Relaxed structures from a DFT study of Ni on In's site at the In core of the 90° Shockley partial in InP (F-43m)

They can include metastable forms and reference structures, such as a clean host or a free molecule. Learned potentials proposed many of the starting structures, and made any amorphous part.

The defect in the dipole's cell (In287NiP288, net moment 3 μB), relaxed in r2SCAN:
576
Lattice="20.4103 -20.5032 0.021 22.9027 20.5032 -0.0398 0 0 16.707" pbc="T T T"
P 11.428 -10.671 0.022
P 28.3 -7.26 0
In 8.957 -6.373 0.017
In 23.517 -6.399 -0.002
In 30.696 -6.43 0.022
P 30.783 -3.863 0.008
P 37.696 -3.93 -0.001
P 8.854 -3.816 0.016
In 3.966 -2.975 0.007
In 1.111 0.433 0.004
In 8.178 0.414 0.04
P 36.879 2.932 -0.007
P 22.072 2.989 -0.013
In 17.38 3.902 -0.005
In 24.489 3.867 -0.015
P 17.441 6.444 0.003
P 24.599 6.422 -0.008
P 31.884 6.36 0.038
In 34.311 7.249 -0.007
In 19.832 7.285 -0.006
In 27.02 7.267 -0.001
P 12.639 9.797 -0.014
P 19.84 9.834 0.002
P 27.056 9.828 -0.006
In 15.034 10.628 0.031
In 22.237 10.695 -0.01
In 29.477 10.683 0.008
P 29.444 13.246 -0.014
P 22.185 13.252 -0.016
In 17.392 14.026 -0.005
In 24.59 14.107 -0.021
In 19.642 17.495 -0.031
P 3.538 -0.438 0.069
In 31.866 3.781 0.112
P 15.006 13.175 0.087
In 14.548 0.593 0.197
In 33.185 -3.088 0.288
P 33.935 -0.617 0.902
In 12.054 0.599 1.45
P 36.008 -0.631 1.743
P 22.143 -10.585 1.844
P 12.76 -3.727 1.927
In 17.54 -9.866 2.027
In 24.568 -9.823 2.046
In 20.004 -6.47 2.024
In 12.686 -6.311 2.027
P 30.049 -0.496 2.003
In 25.388 0.446 1.988
In 40.857 0.45 2.043
P 11.42 3.04 2.013
In 6.74 3.908 2.03
In 13.78 3.947 2.041
In 9.044 7.293 2.025
P 17.628 -17.509 2.09
In 20.039 -16.637 2.096
P 19.91 -14.095 2.086
P 27.068 -14.052 2.065
In 15.037 -13.268 2.093
In 22.282 -13.131 2.053
P 15.077 -10.692 2.08
P 29.433 -10.671 2.073
In 31.842 -9.895 2.087
In 10.226 -9.769 2.115
P 31.842 -7.358 2.091
P 17.554 -7.286 2.084
P 24.717 -7.263 2.076
P 10.24 -7.18 2.101
In 27.107 -6.424 2.082
P 20.115 -3.885 2.08
P 27.227 -3.861 2.073
P 5.225 -3.816 2.107
In 36.516 -3.143 2.102
In 22.525 -2.975 2.072
In 29.62 -3.039 2.092
In 7.647 -2.917 2.141
In 15.29 -2.944 2.051
P 15.915 -0.452 2.106
P 22.949 -0.429 2.054
In 4.78 0.444 2.135
In 18.287 0.417 2.096
P 4.381 2.986 2.069
P 18.509 2.976 2.08
P 25.706 2.995 2.062
In 35.547 3.72 2.079
In 28.162 3.826 2.072
In 20.901 3.854 2.08
P 35.509 6.316 2.069
P 21.004 6.411 2.084
P 28.243 6.394 2.081
P 13.835 6.479 2.08
In 30.679 7.239 2.132
In 16.241 7.266 2.09
In 23.405 7.282 2.083
P 16.241 9.81 2.114
P 23.437 9.841 2.081
P 30.712 9.821 2.096
In 18.633 10.663 2.092
In 25.849 10.699 2.081
P 18.587 13.215 2.094
P 25.815 13.26 2.071
In 20.974 14.087 2.076
In 28.232 14.127 2.077
P 20.842 16.642 2.058
In 23.229 17.515 2.051
P 22.855 20.06 2.054
In 34.223 -6.54 2.222
P 33.033 2.884 2.25
P 7.237 -0.378 2.258
P 34.167 -4.002 2.41
In 32.351 0.416 2.648
P 12.327 -0.426 3.839
In 28.829 0.429 4.037
In 37.089 0.427 3.992
P 23.475 -14.067 4.143
P 25.801 -10.682 4.136
In 21.114 -9.852 4.072
P 13.88 -7.194 4.144
In 11.648 -2.894 4.082
P 26.444 -0.438 4.129
P 39.569 -0.439 4.057
P 14.922 2.972 4.112
P 36.851 2.968 4.148
P 7.866 3.108 4.141
In 39.293 3.84 4.129
In 10.248 3.958 4.098
P 10.244 6.494 4.115
P 24.445 16.652 4.143
In 19.641 17.526 4.134
P 21.23 -17.517 4.183
In 23.617 -16.622 4.172
P 16.278 -14.107 4.178
In 18.703 -13.246 4.169
In 25.873 -13.231 4.164
P 11.439 -10.681 4.19
P 18.688 -10.691 4.166
In 28.204 -9.868 4.152
In 13.865 -9.781 4.156
P 21.145 -7.284 4.162
P 28.243 -7.326 4.171
In 30.653 -6.594 4.185
In 16.342 -6.395 4.158
In 23.543 -6.411 4.159
In 9.038 -6.244 4.191
P 30.641 -4.069 4.164
P 37.706 -3.905 4.204
P 16.444 -3.823 4.178
P 23.687 -3.848 4.163
P 9.071 -3.635 4.196
In 3.946 -2.985 4.186
In 18.917 -3.002 4.16
In 26.088 -2.987 4.158
P 19.37 -0.459 4.217
P 3.563 -0.441 4.193
In 1.151 0.441 4.16
In 14.717 0.402 4.166
In 21.797 0.433 4.171
P 29.355 2.949 4.183
P 22.082 2.987 4.165
In 17.312 3.833 4.153
In 24.502 3.858 4.154
P 17.406 6.39 4.177
P 24.614 6.421 4.164
P 31.881 6.352 4.243
In 34.314 7.235 4.162
In 12.641 7.298 4.161
In 19.802 7.252 4.169
In 27.035 7.282 4.166
P 12.631 9.835 4.173
P 19.826 9.807 4.176
P 27.082 9.851 4.165
In 15.042 10.615 4.21
In 22.223 10.679 4.17
In 29.507 10.732 4.175
P 22.178 13.236 4.163
P 29.514 13.314 4.159
In 17.394 14.043 4.188
In 24.581 14.097 4.158
In 31.85 3.773 4.332
P 15.026 13.153 4.264
In 8.349 0.594 4.383
In 32.926 -3.126 4.489
P 32.253 -0.635 5.127
In 10.855 0.617 5.609
P 30.173 -0.632 5.948
P 36.124 -0.504 6.136
In 40.824 0.435 6.148
P 22.258 -10.682 6.231
P 29.421 -10.668 6.248
In 24.658 -9.833 6.248
In 19.967 -6.426 6.248
In 29.581 -3.127 6.237
In 25.355 0.459 6.245
P 18.474 2.967 6.249
P 11.416 3.058 6.166
In 20.885 3.84 6.247
In 13.796 3.88 6.186
In 28.127 3.856 6.244
P 13.826 6.428 6.235
In 9.046 7.291 6.214
P 25.809 13.245 6.244
In 20.974 14.094 6.248
In 28.225 14.107 6.241
P 20.838 16.653 6.226
In 23.227 17.526 6.228
P 22.857 20.074 6.196
P 17.603 -17.519 6.262
In 20.021 -16.655 6.267
P 19.901 -14.103 6.268
P 27.065 -14.051 6.267
In 15.079 -13.227 6.266
In 22.308 -13.237 6.257
P 15.064 -10.661 6.254
In 31.83 -9.875 6.283
In 10.231 -9.774 6.277
In 17.498 -9.826 6.251
P 17.538 -7.264 6.252
P 24.703 -7.276 6.259
P 31.84 -7.335 6.298
P 10.241 -7.184 6.275
In 27.101 -6.451 6.262
In 12.687 -6.321 6.255
P 20.11 -3.863 6.252
P 27.189 -3.895 6.259
P 5.21 -3.841 6.265
P 12.748 -3.732 6.261
In 36.507 -3.051 6.275
In 15.257 -2.955 6.289
In 22.531 -2.984 6.253
In 7.623 -2.928 6.262
P 7.035 -0.429 6.346
P 22.947 -0.44 6.262
In 4.652 0.448 6.312
In 18.144 0.417 6.286
P 4.375 3.002 6.252
P 25.686 3.005 6.253
In 35.64 3.843 6.278
In 6.746 3.906 6.253
P 20.994 6.4 6.257
P 28.232 6.416 6.262
P 35.559 6.402 6.254
In 16.225 7.249 6.264
In 23.401 7.268 6.251
In 30.665 7.266 6.307
P 16.235 9.795 6.298
P 23.434 9.828 6.255
P 30.709 9.841 6.269
In 18.63 10.648 6.265
In 25.848 10.685 6.253
P 18.594 13.199 6.266
In 34.232 -6.531 6.367
P 15.668 -0.406 6.38
P 33.218 2.939 6.431
P 34.191 -3.987 6.485
In 33.845 0.463 6.821
P 10.706 -0.414 8.039
In 29.126 0.435 8.191
In 37.363 0.403 8.169
In 25.879 -13.192 8.347
P 25.853 -10.645 8.349
In 28.256 -9.817 8.345
P 13.902 -7.24 8.327
In 16.348 -6.417 8.349
P 16.487 -3.855 8.346
P 23.695 -3.841 8.347
In 18.938 -3.009 8.348
In 26.1 -2.963 8.341
In 11.301 -2.927 8.265
P 19.35 -0.465 8.342
P 39.75 -0.455 8.28
P 26.639 -0.432 8.259
In 21.76 0.437 8.33
P 36.879 2.934 8.346
P 7.927 3 8.328
P 22.064 2.987 8.34
P 29.389 2.977 8.31
P 14.943 3.128 8.332
In 10.277 3.922 8.261
In 17.363 3.88 8.341
In 24.485 3.866 8.338
In 39.295 3.852 8.325
P 24.597 6.422 8.346
P 10.239 6.462 8.302
In 34.311 7.248 8.346
In 12.642 7.26 8.323
In 19.82 7.273 8.346
P 12.629 9.798 8.339
P 27.06 9.831 8.347
In 22.233 10.691 8.343
P 22.186 13.249 8.338
P 29.454 13.255 8.339
In 17.391 14.024 8.349
In 24.591 14.107 8.332
P 24.463 16.664 8.315
In 19.641 17.494 8.322
P 21.22 -17.519 8.358
In 23.613 -16.642 8.364
P 16.282 -14.094 8.361
P 23.498 -14.086 8.358
In 18.706 -13.241 8.361
P 11.425 -10.671 8.376
P 18.678 -10.681 8.357
In 13.857 -9.813 8.352
In 21.095 -9.832 8.355
P 21.14 -7.269 8.354
P 28.298 -7.262 8.353
In 8.97 -6.364 8.368
In 23.548 -6.406 8.352
In 30.696 -6.431 8.375
P 30.781 -3.864 8.361
P 37.695 -3.932 8.352
P 8.872 -3.799 8.367
In 3.971 -2.969 8.361
P 3.548 -0.43 8.422
In 1.116 0.434 8.357
In 8.251 0.439 8.4
P 17.423 6.426 8.354
P 31.884 6.36 8.392
In 27.02 7.269 8.352
P 19.835 9.825 8.355
In 15.028 10.627 8.384
In 29.484 10.689 8.361
P 15.004 13.174 8.44
In 14.645 0.617 8.495
In 31.866 3.78 8.466
In 33.184 -3.089 8.641
P 33.934 -0.618 9.255
In 11.931 0.627 9.989
P 36.007 -0.631 10.096
P 12.751 -3.746 10.294
In 25.383 0.444 10.342
P 17.626 -17.508 10.443
In 20.037 -16.642 10.449
P 19.912 -14.093 10.449
P 27.063 -14.044 10.429
P 15.048 -10.692 10.449
P 29.42 -10.668 10.441
In 31.834 -9.896 10.445
P 31.841 -7.359 10.445
P 24.717 -7.266 10.441
In 27.113 -6.424 10.438
In 12.685 -6.331 10.392
P 20.104 -3.86 10.449
P 27.226 -3.863 10.428
In 15.271 -2.98 10.416
In 22.527 -2.978 10.433
In 29.621 -3.041 10.446
P 30.051 -0.498 10.358
P 22.94 -0.432 10.408
In 18.246 0.42 10.442
In 40.853 0.45 10.393
P 4.383 2.997 10.436
P 18.488 2.974 10.434
P 25.704 2.993 10.413
P 11.408 3.085 10.376
In 35.547 3.72 10.433
In 28.161 3.825 10.424
In 6.744 3.916 10.395
In 20.891 3.851 10.43
In 13.782 3.963 10.434
P 35.51 6.316 10.422
P 20.997 6.408 10.436
P 28.242 6.393 10.434
P 13.829 6.488 10.436
In 9.043 7.296 10.388
In 16.241 7.264 10.446
In 23.4 7.28 10.435
P 23.436 9.84 10.434
In 18.631 10.661 10.445
In 25.849 10.7 10.433
P 18.586 13.213 10.446
P 25.818 13.262 10.424
In 20.973 14.086 10.428
In 28.235 14.13 10.429
P 20.842 16.641 10.41
In 23.229 17.514 10.403
P 22.849 20.059 10.399
In 15.037 -13.271 10.454
In 22.316 -13.227 10.456
P 22.266 -10.673 10.476
In 10.227 -9.772 10.473
In 17.483 -9.837 10.46
In 24.667 -9.825 10.453
P 17.526 -7.268 10.454
P 10.237 -7.183 10.458
In 19.958 -6.428 10.456
P 5.232 -3.811 10.459
In 36.515 -3.143 10.455
In 7.653 -2.909 10.492
P 15.832 -0.459 10.476
In 4.797 0.452 10.484
In 30.678 7.238 10.485
P 16.238 9.807 10.465
P 30.712 9.821 10.451
In 34.221 -6.541 10.575
P 7.266 -0.365 10.597
P 33.033 2.883 10.603
P 34.167 -4.003 10.763
In 32.353 0.416 11.003
P 12.351 -0.453 12.276
In 37.089 0.427 12.346
P 39.569 -0.439 12.41
In 28.829 0.428 12.39
P 21.229 -17.517 12.535
P 16.278 -14.107 12.535
In 18.703 -13.246 12.543
In 25.872 -13.23 12.537
P 18.688 -10.691 12.542
In 28.204 -9.868 12.538
In 13.865 -9.783 12.542
P 21.146 -7.285 12.538
P 28.244 -7.326 12.528
P 13.88 -7.196 12.514
In 30.654 -6.594 12.54
In 23.544 -6.412 12.535
P 30.642 -4.069 12.518
P 16.439 -3.819 12.545
P 23.687 -3.85 12.52
In 3.944 -2.984 12.538
In 18.915 -3.002 12.541
In 26.089 -2.989 12.515
In 11.633 -2.93 12.453
P 3.553 -0.442 12.524
P 26.444 -0.439 12.479
In 1.144 0.441 12.502
In 21.771 0.432 12.516
P 29.355 2.948 12.535
P 14.924 2.985 12.489
P 22.076 2.985 12.512
P 36.851 2.968 12.502
P 7.864 3.111 12.503
In 17.319 3.838 12.524
In 39.293 3.84 12.486
In 24.497 3.856 12.504
In 10.243 3.963 12.502
P 17.405 6.393 12.534
P 24.611 6.419 12.515
P 10.245 6.497 12.476
In 34.314 7.234 12.518
In 12.641 7.3 12.528
In 19.803 7.253 12.526
In 27.032 7.28 12.518
P 12.631 9.835 12.527
P 19.826 9.807 12.529
P 27.081 9.85 12.517
In 22.223 10.679 12.523
In 29.505 10.73 12.529
P 22.178 13.236 12.516
P 29.511 13.312 12.513
In 17.394 14.043 12.54
In 24.581 14.096 12.51
P 24.444 16.651 12.495
In 19.641 17.526 12.486
In 23.614 -16.621 12.552
P 23.474 -14.066 12.57
P 11.439 -10.682 12.553
P 25.802 -10.681 12.566
In 21.115 -9.852 12.633
In 16.341 -6.394 12.554
In 9.034 -6.249 12.551
P 37.706 -3.905 12.556
P 9.06 -3.637 12.556
P 19.33 -0.452 12.569
In 14.729 0.425 12.59
P 31.88 6.352 12.596
In 15.043 10.614 12.563
P 15.026 13.153 12.617
In 8.352 0.597 12.743
In 31.85 3.772 12.686
In 32.926 -3.125 12.842
P 32.254 -0.635 13.48
In 10.831 0.595 14.025
P 30.175 -0.631 14.301
P 36.126 -0.504 14.491
In 40.826 0.435 14.5
P 11.43 3.041 14.539
P 22.859 20.074 14.546
P 17.604 -17.52 14.616
In 20.022 -16.65 14.621
P 19.899 -14.105 14.631
P 27.067 -14.055 14.632
In 15.079 -13.225 14.627
P 15.095 -10.66 14.624
P 29.434 -10.671 14.616
In 31.838 -9.873 14.643
In 10.227 -9.774 14.636
P 17.565 -7.281 14.62
P 24.704 -7.273 14.624
P 10.238 -7.185 14.634
In 27.097 -6.452 14.619
In 12.684 -6.319 14.623
P 20.119 -3.887 14.616
P 27.191 -3.895 14.614
P 5.203 -3.845 14.618
P 12.747 -3.728 14.63
In 29.582 -3.125 14.591
In 36.508 -3.051 14.629
In 22.529 -2.983 14.612
In 7.612 -2.921 14.625
P 22.939 -0.437 14.601
In 25.349 0.46 14.592
P 4.371 2.993 14.616
P 18.486 2.971 14.61
P 25.684 3.005 14.603
In 20.892 3.841 14.602
In 35.641 3.843 14.633
In 6.74 3.902 14.619
In 13.815 3.873 14.593
In 28.125 3.855 14.595
P 13.829 6.424 14.595
P 20.998 6.402 14.61
P 28.231 6.416 14.614
P 35.559 6.403 14.607
In 16.227 7.25 14.626
In 9.045 7.289 14.581
In 23.403 7.268 14.604
P 16.237 9.797 14.65
P 23.434 9.828 14.608
P 30.706 9.839 14.624
In 18.632 10.649 14.618
In 25.846 10.683 14.605
P 18.595 13.2 14.618
P 25.805 13.243 14.597
In 20.974 14.095 14.601
In 28.22 14.104 14.596
P 20.838 16.653 14.578
In 23.226 17.526 14.58
In 22.274 -13.141 14.661
In 17.556 -9.854 14.683
In 24.56 -9.832 14.655
P 31.842 -7.334 14.652
In 20.013 -6.467 14.678
In 34.234 -6.531 14.72
In 15.258 -2.933 14.657
P 6.99 -0.431 14.672
In 4.621 0.438 14.653
In 18.132 0.423 14.664
In 30.664 7.265 14.66
P 34.192 -3.987 14.839
P 15.673 -0.391 14.784
P 33.219 2.94 14.785
P 22.136 -10.593 14.863
In 33.847 0.464 15.176
P 10.565 -0.445 16.385
In 29.124 0.438 16.542
In 37.366 0.402 16.524
In 11.273 -2.914 16.618
P 39.754 -0.454 16.636
P 26.638 -0.427 16.607
In 10.28 3.903 16.636
P 21.215 -17.522 16.712
In 23.602 -16.631 16.717
P 16.28 -14.099 16.715
P 23.489 -14.081 16.712
In 18.697 -13.213 16.714
In 25.866 -13.184 16.702
P 18.882 -10.682 16.711
P 25.85 -10.64 16.703
In 13.863 -9.815 16.706
Ni 20.994 -9.752 16.708
In 28.247 -9.814 16.699
P 21.21 -7.455 16.706
P 13.91 -7.24 16.683
In 16.362 -6.422 16.702
P 16.495 -3.859 16.697
P 23.7 -3.832 16.699
In 18.945 -3.007 16.701
In 26.1 -2.958 16.694
P 19.373 -0.466 16.693
In 21.773 0.439 16.679
P 7.925 2.987 16.679
P 29.389 2.979 16.663
P 15.004 3.106 16.691
In 39.296 3.852 16.679
P 10.245 6.448 16.655
In 12.644 7.257 16.682
P 24.458 16.662 16.669
